Calculated properties

With PBEsol+D3, we obtain for Zn on the Al site (Zn_{Al}) in aluminium nitride (doped with 12.5% zinc) (remark: doubtful: a missing or small moment may come from starting with too little spin, or none) a total spin magnetic moment of the cell of 0.000 μB and a highest spin moment of any atom of 0.000 μB.
Calculations on a neutral Cd-on-Sn antisite defect (Cd_{Sn}) in CdZn3Sn2O8 in Imm2, #44 (cell size N_atoms = 28) with vdW-DF-cx (remark: doubtful: a missing or small moment may come from starting with too little spin, or none) yield a total spin magnetic moment of the cell of 0.000 μB and a highest spin moment of any atom of 0.000 μB.
With DFT-PBEsol, we obtain for the neutral Mg vacancy (V_{Mg}) (site 4 of 4) in Mg6CdZnO8 in P2/m, #10 (cell size N_atoms = 32) a total spin magnetic moment of the cell of 2 μB and a highest spin moment of any atom of 0.187 μB.
With DFT-PBEsol, we obtain for a neutral Si vacancy (site 4 of 5) in Sn3Ge4Si5 in P3m1 (36-atom cell) (remark: doubtful) a total spin magnetic moment of the cell of 0.094 μB.
Calculations on F on the O site (F_{O}) (2-fold site) in tetragonal perovskite lead titanium oxide (site fraction 1/18) with DFT-PBE (remark: doubtful) yield a total spin magnetic moment of the cell of 0.333 μB and a highest spin moment of any atom of 0.061 μB.
With DFT-PBEsol, we obtain for In on the Ge site (In_{Ge}) (site 1 of 2) in YGe2NbO8 in I-4, #82 (site fraction 1/4) (remark: doubtful) a total spin magnetic moment of the cell of 1 μB.
With DFT-PBEsol, we obtain for the neutral Cs vacancy (V_{Cs}) in Cs2ClBr in P4/mmm, #123 (cell size N_atoms = 32) (remark: doubtful: the moment doesn't fit the electron count, so bands are partly filled on this k-mesh) a total spin magnetic moment of the cell of 0.719 μB and a highest spin moment of any atom of 0.051 μB.
With DFT-PBEsol, we obtain for the neutral N vacancy (V_{N}) (site 8 of 8) in Si5GeN8 in Pm, #6 (cell size N_atoms = 28) (remark: doubtful) a total spin magnetic moment of the cell of 0.500 μB and a highest spin moment of any atom of 0.104 μB.